Calculated properties

r²SCAN predicts that polar orthorhombic (Pca21) HfO2 with Ce on 6.25% of the cation sites (clamped to the polar phase's (111) plane at -3% biaxial strain, in its own lowest orientation, one quasi-random Hf30Ce2O64 cell) (remark: not checked against measurements) has a total energy relative to the ferroelectric orthorhombic (Pca2_1) film of -0.9 meV per formula unit.
GGA-PBEsol predicts that t-phase Hf$_{0.5}$Zr$_{0.5}$O$_2$ (P42/nmc) with 6.25% Gd (cation-site basis) and 1.56% compensating O vacancies (O-site basis) (in-plane cell vectors of the polar phase's (001) plane scaled by 0% biaxial strain, own orientation of lowest energy, one special quasi-random Hf$_{15}$Zr$_{15}$Gd$_2$O$_{63}$ cell) (remark: the same calculation in r2SCAN+rVV10 missed its lab check) has a total energy relative to the ferroelectric orthorhombic (Pca2_1) film of 25.1 meV per formula unit.
r²SCAN gives antipolar orthorhombic (Pbca) HfO2 with Sr on 3.12% of the cation sites and compensating vacancies on 1.56% of the O sites (clamped to the polar phase's (111) plane at -2% biaxial strain, in its own lowest orientation, one quasi-random Hf31SrO63 cell) (remark: not checked against measurements) a total energy relative to the ferroelectric orthorhombic (Pca2_1) film of -24.8 meV per formula unit.
GGA-PBEsol gives Sc-doped monoclinic ZrO$_2$ (P21/c) with Sc on 6.25% of cation sites and charge-compensating vacancies on 1.56% of O sites (in-plane cell vectors of the polar phase's (111) plane scaled by +2% biaxial strain, own orientation of lowest energy, one special quasi-random Zr$_{30}$Sc$_2$O$_{63}$ cell) (remark: not checked against measurements) a total energy relative to the ferroelectric orthorhombic (Pca2_1) film of -13.8 meV per formula unit.
r2SCAN+rVV10 predicts that polar orthorhombic (Pca21) Hf$_{0.5}$Zr$_{0.5}$O$_2$ with Ca on 3.12% of the cation sites and compensating vacancies on 1.56% of the O sites (in-plane cell vectors of the polar phase's (001) plane scaled by 0% biaxial strain, own orientation of lowest energy, one special quasi-random Zr$_{16}$Hf$_{15}$CaO$_{63}$ cell) (remark: not checked against measurements) has a total energy relative to the ferroelectric orthorhombic (Pca2_1) film of 0.0 meV per formula unit.
DFT-LDA predicts that monoclinic (P21/c) HfO2 (clamped to the polar phase's (111) plane at +3% biaxial strain, in its own lowest orientation) (remark: not checked against measurements) has a total energy relative to the ferroelectric orthorhombic (Pca2_1) film of -56.9 meV per formula unit.
r²SCAN predicts that polar orthorhombic (Pca21) ZrO$_2$ with Ca on 3.12% of the cation sites and compensating vacancies on 1.56% of the O sites (in-plane cell vectors of the polar phase's (111) plane scaled by 0% biaxial strain, own orientation of lowest energy, one special quasi-random Zr$_{31}$CaO$_{63}$ cell) (remark: not checked against measurements) has a total energy relative to the ferroelectric orthorhombic (Pca2_1) film of 0.0 meV per formula unit.
GGA-PBEsol predicts that antipolar orthorhombic Pbca ZrO$_2$ with a strontium cation fraction of 3.12% and a compensating oxygen-vacancy concentration of 1.56% of O sites (in-plane cell vectors of the polar phase's (111) plane scaled by -2% biaxial strain, own orientation of lowest energy, one special quasi-random Zr$_{31}$SrO$_{63}$ cell) (remark: not checked against measurements) has a total energy relative to the ferroelectric orthorhombic (Pca2_1) film of -18.7 meV per formula unit.